Calculated properties

Crystal & Space group & Method & Remark & ΔEf [eV/atom] \\
\hline
Ti3VSiC2 & Cmcm & WC & doubtful: it includes the strain energy of another functional's geometry & -0.85 \\
Y3Os2Au & P4/mmm & r²SCAN & doubtful: it includes the strain energy of another functional's geometry & -0.44 \\
Hg3Ag & Pmm2 & LDA & doubtful: it includes the strain energy of another functional's geometry & 0.08 \\
ordered NaInAs0.75P0.25 & P1 & PBEsol & - & -0.32 \\
MgZn3Cd2S2Se4 & Cm & TM & doubtful: it includes the strain energy of another functional's geometry & -0.73 \\
C24Cl16N2 & P21/c & SevenNet-l3i5+D3(BJ) (machine-learned potential) & - & -0.04 \\
ordered NiNbSi1.5Ge0.5 & P4mm & RPA@r2SCAN & - & -0.12 \\
Ta2NbGa2 & P4/mbm & LAK & doubtful: it includes the strain energy of another functional's geometry & -0.36 \\
LuMn2B6 & Immm & r²SCAN & - & -0.52 \\
UPdBi2 & P4/nmm & HSE06 & doubtful: it includes the strain energy of another functional's geometry & -0.66 \\
ScPb & Pnma & vdW-DF-cx & doubtful: it includes the strain energy of another functional's geometry & -0.34 \\
Ca2MgO3 & Immm & RPA@r2SCAN & - & -3.08 \\
Ca2ZrO4 & I4/mmm & PBEsol & - & -3.15 \\
Sr2Pt4AgAs3 & P-4m2 & PET-MAD-S 1.6 (machine-learned potential) & - & -0.74 \\
ordered Cd0.5Hg0.25Zn0.25S & Cm & PBEsol & - & -0.54 \\
V2PdAsS4 & P312 & PET-MAD-S 1.6 (machine-learned potential) & - & -0.78 \\
La6ZrNbBi10 & P-31m & r²SCAN & - & -0.92 \\
Ru3Al4 & R-3m & SevenNet-l3i5 (machine-learned potential) & - & -0.57 \\
Sn2MgO3 & Pmn2_1 & LDA & doubtful: it includes the strain energy of another functional's geometry & -1.72 \\
PbGe3C & Imm2 & MACE-MPA-0 (machine-learned potential) & - & 0.43 \\
ScNbO4 & P-4m2 & rev-vdW-DF2 & doubtful: it includes the strain energy of another functional's geometry & -3.11 \\
Y2TaN3O & Immm & LAK & doubtful: it includes the strain energy of another functional's geometry & -1.96 \\
Ca2Ir3Si & R-3m & MACE-MPA-0 (machine-learned potential) & - & -0.64 \\
Na2RuBr6 & R-3 & revTPSS & doubtful: it includes the strain energy of another functional's geometry & -0.90 \\
Y4O3 & I4/mmm & LDA & doubtful: it includes the strain energy of another functional's geometry & -2.77 \\
CaMgCoGa2 & P4/mmm & r²SCAN & doubtful: it includes the strain energy of another functional's geometry & -0.23 \\
CaLaAuZn & F-43m & PBEsol & - & -0.53 \\
CdZn5STe3Se2 & Pm & r²SCAN & - & -0.67 \\
Co10FeCu & Cm & PET-OMat-S (machine-learned potential) & - & 0.04 \\
K3Mg2F7 & I4/mmm & r²SCAN & - & -3.50 \\
W4PtS10 & C2/m & r2SCAN+rVV10 & - & -0.72 \\
MgPtO3 & P6_322 & HSE06 & - & -1.24 \\